The reaction HF(g) → F(surface) + 1/2 H2(g) on TiN(111), with a full layer of O in the places of the next N, after adsorbing 3.2 F per nm² (0.93 nm² cell) was studied in r2SCAN+rVV10 (remark: not checked against measurements; a rebuilt layer, which a real surface needn't reach), where its mean reaction energy (from zero up to this coverage) equals -1.35 eV.
Within RPBE//r2SCAN+rVV10, the reaction 1/2 F2(g) → F(surface) on initially bare NiAl(110), after adsorbing 17.3 F per nm² (0.92 nm² cell) (remark: r2SCAN+rVV10 missed its lab check; a rebuilt layer, which a real surface needn't reach) is found to have a mean reaction energy (from zero up to this coverage) of -3.86 eV and a mean reaction energy (from 13.0 per nm² up to this coverage) of -3.87 eV.
Within r2SCAN+rVV10, the reaction O(surface) + 2 HF(g) → 2 F(surface) + H2O(g) on F-substituted α-cristobalite SiO2(101) (4.9 F/nm² before substitution, 1.8 O/nm² removed, 2 F added per O removed) (cell area 1.63 nm²) (remark: not checked against measurements) is found to have a mean reaction energy (from zero up to this coverage) of -0.79 eV and a mean reaction energy (from 1.2 per nm² up to this coverage) of -0.63 eV.
Within r2SCAN+rVV10, the reaction Cl(surface) + HF(g) → F(surface) + HCl(g) on (100)-(2×1) Si0.5Ge0.5 with a single Cl on each dimer atom, after trading 6.5 Cl per nm² for F (cell area 1.23 nm²) (remark: this method missed its lab check on metals; a rebuilt layer, which a real surface needn't reach; one random arrangement of the alloy) is found to have a mean reaction energy (from zero up to this coverage) of -0.11 eV and a mean reaction energy (from 4.9 per nm² up to this coverage) of -0.17 eV.
Within HSE06//r2SCAN+rVV10, the reaction H(surface) + HCl(g) → Cl(surface) + H2(g) on Si(111):H, one H on each top Si atom, after substituting Cl for 7.8 H per nm² (cell area 1.15 nm²) (remark: r2SCAN+rVV10 missed its lab check on metals) is found to have a mean reaction energy (from zero up to this coverage) of -0.57 eV and a mean reaction energy (from 5.2 per nm² up to this coverage) of -0.48 eV.
The reaction HBr(g) → Br(surface) + 1/2 H2(g) on Cu(100) + 11.8 Br/nm² (adsorbed on the bare surface) (cell area 1.01 nm²) was studied in r2SCAN+rVV10 (remark: this method missed its lab check; a rebuilt layer, which a real surface needn't reach), where its mean reaction energy (from zero up to this coverage) equals -1.09 eV.
The reaction Cl(g) → Cl(surface) on Cl adsorbed on clean Ge(100)-p(2×2) with tilted dimers, 12.5 atoms/nm² (cell area 1.28 nm²) was studied in rev-vdW-DF2//r2SCAN+rVV10 (remark: r2SCAN+rVV10 missed its lab check on metals; a rebuilt layer, which a real surface needn't reach), where its mean reaction energy (from zero up to this coverage) equals -3.02 eV.
Within rev-vdW-DF2//r2SCAN+rVV10, the reaction 1/2 F2(g) → F(surface) on Ru(0001) with O preadsorbed in 25% of the hcp hollows (2×2) after an uptake of 11.9 × 10¹⁴ F atoms/cm² (cell area 1.01 nm²) (remark: r2SCAN+rVV10 missed its lab check; a rebuilt layer, which a real surface needn't reach) is found to have a mean reaction energy (from zero up to this coverage) of -2.57 eV and a mean reaction energy (from 7.9 per nm² up to this coverage) of -1.92 eV.
Within rev-vdW-DF2//r2SCAN+rVV10, the reaction NH2(surface) + HCl(g) → Cl(surface) + NH3(g) on AlN(0001) having three Al–NH2 and one Al–NH3 per four top-layer Al atoms, with 1.0 Al–NH2 per nm² then converted to Al–Cl (cell area 1.00 nm²) (remark: not checked against measurements; the polar slab has an unscreened field) is found to have a mean reaction energy (from zero up to this coverage) of -1.09 eV.
The reaction N(surface) + 3 HF(g) → 3 F(surface) + NH3(g) on rearranged, initially bare β-Si3N4(0001) with 0.7 N/nm² each replaced by 3 F (cell area 1.50 nm²) was studied in HSE06//r2SCAN+rVV10 (remark: not checked against measurements; a rebuilt layer, which a real surface needn't reach; its edge-sharing tetrahedra may be unusually reactive), where its mean reaction energy (from zero up to this coverage) equals -7.96 eV.
The reaction O(surface) + 2 HF(g) → 2 F(surface) + H2O(g) on rearranged model of F-containing a-Al2O3 with O replaced at an areal density of 0.9 nm⁻² by 2 F per O (cell area 1.11 nm²) was studied in RPBE//r2SCAN+rVV10 (remark: not checked against measurements; one patch of a glass that a learned potential made), where its mean reaction energy (from zero up to this coverage) equals -1.23 eV.
Within RPBE//r2SCAN+rVV10, the reaction OH(surface) + HCl(g) → Cl(surface) + H2O(g) on amorphous HfO2 with an initial OH coverage of 6.7 nm⁻², after substitution of 5.0 OH/nm² by Cl (cell area 1.20 nm²) (remark: not checked against measurements; a rebuilt layer, which a real surface needn't reach; one patch of a glass that a learned potential made) is found to have a mean reaction energy (from zero up to this coverage) of -0.23 eV and a mean reaction energy (from 3.3 per nm² up to this coverage) of 0.03 eV.
The reaction 1/2 H2(g) → H(surface) on H-adsorbed diamond(100) (θ = 19.8 H/nm², clean starting surface: 2×1, symmetric dimers) (cell area 1.01 nm²) was studied in HSE06//r2SCAN+rVV10 (remark: r2SCAN+rVV10 missed its lab check on metals; a rebuilt layer, which a real surface needn't reach; r2SCAN+rVV10's magnetism here may be an artefact), where its mean reaction energy (from zero up to this coverage) equals -1.60 eV and its mean reaction energy (from 15.8 per nm² up to this coverage) equals 0.16 eV.
The reaction OH(surface) + HBr(g) → Br(surface) + H2O(g) on Br-substituted hydroxylated β-Ga2O3(010) (0.7 OH/nm² replaced, out of 5.8 terminal and 5.8 bridging OH/nm²) (cell area 1.37 nm²) was studied in rev-vdW-DF2//r2SCAN+rVV10 (remark: not checked against measurements), where its mean reaction energy (from zero up to this coverage) equals -0.65 eV.
The reaction H2O(g) → O(surface) + H2(g) on Al(110) + 6.7 O/nm² (adsorbed on the bare surface) (cell area 0.90 nm²) was studied in r2SCAN+rVV10 (remark: this method missed its lab check; a rebuilt layer, which a real surface needn't reach), where its mean reaction energy (from zero up to this coverage) equals -2.24 eV.
Within r2SCAN+rVV10, the reaction O(g) → O(surface) on W(110) + 3.5 O/nm² (adsorbed on the bare surface) (cell area 0.85 nm²) (remark: this method missed its lab check) is found to have a mean reaction energy (from zero up to this coverage) of -7.39 eV.
The reaction 1/2 H2(g) → H(surface) on initially bare CoSi2(111), ending in a Si-Co-Si trilayer, after adsorbing 24.6 H per nm² (cell area 1.10 nm²) was studied in r2SCAN+rVV10 (remark: not checked against measurements; a rebuilt layer, which a real surface needn't reach), where its mean reaction energy (from zero up to this coverage) equals -0.13 eV and its mean reaction energy (from 16.4 per nm² up to this coverage) equals 0.30 eV.
Within rev-vdW-DF2//r2SCAN+rVV10, the reaction O(surface) + Cl2(g) → 2 Cl(surface) + 1/2 O2(g) on chlorine-modified amorphous InGaZnO4 (bare starting surface, 0.9 substitutions/nm², each replacing one O with 2 Cl) (cell area 1.16 nm²) (remark: not checked against measurements; one patch of a glass that a learned potential made) is found to have a mean reaction energy (from zero up to this coverage) of -1.98 eV.
Within RPBE//r2SCAN+rVV10, the reaction H2O(g) → O(surface) + H2(g) on Rh(100) + 3.5 O/nm² (adsorbed on the bare surface) (cell area 1.15 nm²) (remark: r2SCAN+rVV10 missed its lab check) is found to have a mean reaction energy (from zero up to this coverage) of 0.66 eV.
The reaction HF(g) → HF(surface, split or whole) on hydroxylated wurtzite ZnO(0001), with 5.6 bridging OH per nm², after adsorbing 5.5 HF per nm² (1.08 nm² cell) was studied in rev-vdW-DF2//r2SCAN+rVV10 (remark: not checked against measurements; a rebuilt layer, which a real surface needn't reach; the polar slab has an unscreened field), where its mean reaction energy (from zero up to this coverage) equals -1.49 eV and its mean reaction energy (from 3.7 per nm² up to this coverage) equals -1.38 eV.
Within r2SCAN+rVV10, the reaction S(g) → S(surface) on initially bare Ni(111), after adsorbing 19.2 S per nm² (0.62 nm² cell) (remark: this method missed its lab check; a rebuilt layer, which a real surface needn't reach; its electronic state is in doubt) is found to have a mean reaction energy (from zero up to this coverage) of -4.33 eV.
Within r2SCAN+rVV10, the reaction S(surface) + HCl(g) + 1/2 H2(g) → Cl(surface) + H2S(g) on single-layer MoS2 after substitution of 2.9 S/nm² by Cl (cell area 1.40 nm²) (remark: not checked against measurements) is found to have a mean reaction energy (from zero up to this coverage) of 1.66 eV and a mean reaction energy (from 1.4 per nm² up to this coverage) of 1.63 eV.
Within HSE06//r2SCAN+rVV10, the reaction O(surface) + Cl2(g) → 2 Cl(surface) + 1/2 O2(g) on initially bare MgO(100), after replacing 0.7 O per nm² by 2 Cl each (1.41 nm² cell) (remark: not checked against measurements) is found to have a mean reaction energy (from zero up to this coverage) of -0.11 eV.
Within rev-vdW-DF2//r2SCAN+rVV10, the reaction O(surface) + 1/2 S2(g) → S(surface) + 1/2 O2(g) on initially bare bixbyite In2O3(111), after replacing 3.4 O per nm² by S (cell area 1.78 nm²) (remark: not checked against measurements) is found to have a mean reaction energy (from zero up to this coverage) of 0.53 eV.